First-principles data

Within PBE+D3(BJ), Ga2NAs in Pmn21 (remark: doubtful: it includes the strain energy of another functional's geometry) is found to have a formation energy of -0.13 eV per atom.
Within MACE-MPA-0 (machine-learned potential), Si<sub>3</sub>GeC<sub>2</sub>O<sub>2</sub>S<sub>2</sub> in P1 is found to have a bulk modulus of 44 GPa.
Within PBE+D3(BJ), YI<sub>3</sub> in R-3 is found to have a static dielectric constant of 7.5.
Within r2SCAN, the (110) face of CaC<sub>2</sub>-I (16.2 Å film) is found to have a surface energy of 0.46 J/m².
A nanosheet of Fe<sub>2</sub>SeS was studied in WC (remark: doubtful), where its formation energy equals -0.43 eV per atom.
Within PBEsol, the (11-20) face of In<sub>2</sub>Ga<sub>2</sub>As<sub>3</sub>Sb in R3m (4.2 Å film) is found to have a surface energy of 0.45 J/m².
Within PBE, the point defect S<sub>N</sub> (next to 3 Nb and 3 Ta) in Ta<sub>2</sub>NbN<sub>3</sub> in P-6m2 (1 in 12) is found to have a substitution energy of 2.42 eV.
Within PET-OMat-S (machine-learned potential), Ga<sub>2</sub>Al<sub>2</sub>PN<sub>3</sub> in I-42m is found to have a shear modulus (Hill average) of 82.34 GPa, a Young's modulus (Hill average) of 205.9 GPa, a highest zone-centre vibration of the computed cell of 630.8 cm⁻¹ and an energy of mixing from GaAlP2 and GaAlN2 in the P-4m2 structure of 205.6 meV/atom.
P substituting for O (site 2 of 3) in TiSi3O8 in Immm (1 in 24) was studied in SevenNet-l3i5+D3(BJ) (machine-learned potential), where its substitution energy equals 8.53 eV.
Within rev-vdW-DF2, Zn<sub>2</sub>SeS in P-4m2 is found to have a volume of 21.7 Å³ per atom.
Within PBEsol, BaCuO2 in Cmcm is found to have a volume of 16.1 Å³ per atom.
The (100) face of D0a MoNi<sub>3</sub> (6.3 Å film) was studied in PBEsol, where its mean distance to the nearest neighbour equals 2.458 Å, its distance between the film's outermost nuclei equals 4.118 Å and its shortest distance between two atoms equals 2.442 Å.
A (110) slab of TlI (about 15 Å thick, with Rb for the outermost Tl) was studied in WC, where its ionization potential equals 4.70 eV.
Within r2SCAN, SrCuO<sub>2</sub> in Cmcm is found to have a density of states within about 0.4 eV of the Fermi level of 0.167 states/eV per atom.
Within LDA, the point defect Te<sub>As</sub> (next to 3 Al and 1 Ga) in Ga<sub>2</sub>AlAs<sub>2</sub>Sb in P3m1 (1 in 8) (remark: doubtful: it includes the strain energy of another functional's geometry) is found to have a substitution energy of 0.75 eV.
Within PET-OMat-S (machine-learned potential), Sc substituting for Nb in a sheet of NbWS4 (1 in 6) is found to have a substitution energy of 0.37 eV.